{"formula": "Zn4CdMgSe4STe", "sg": "P1", "xc": "DFT (PBEsol)", "electron effective mass m* [m_0]": 0.11}
{"formula": "RhRb3H6", "sg": "Fm-3m", "xc": "PET-OMat-S (machine-learned potential)", "volume per atom [Å^3/atom]": 17.0}
{"formula": "ZrAl2BaO6", "sg": "P-3m1", "xc": "DFT (r2SCAN)", "volume per atom [Å^3/atom]": 12.8}
{"formula": "ordered WNbS2Te0.5Se1.5", "sg": "Pm", "xc": "r2SCAN+rVV10", "average distance from Se to its 3 nearest neighbors [Å]": 2.561, "average distance from Te to its 3 nearest neighbors [Å]": 2.799}
{"formula": "ordered Sr0.5Ca0.5PtGa", "sg": "P-3m1", "xc": "AM05", "density of electronic states g(E) within roughly 0.2 eV on either side of the Fermi level [states/eV per atom]": 0.575}
{"formula": "Sr2AuAl", "sg": "R3m", "xc": "r2SCAN+D3(BJ)-ATM+SOC", "computed band gap [eV]": 0.00}
{"formula": "PdNi5Hf3Mg3", "sg": "Cmm2", "xc": "DFT (PBEsol)", "aggregate compressional wave velocity V_P [km s⁻¹]": 4.305, "speed of sound (shear waves, polycrystal) [km s⁻¹]": 2.279, "Debye temperature Θ_D from the average sound velocity [K]": 304.8}
{"formula": "Ca3CoC4", "sg": "C2/m", "xc": "hybrid DFT (HSE06)", "remark": "without LO-TO splitting", "ω_max(Γ) [1/cm]": 1679}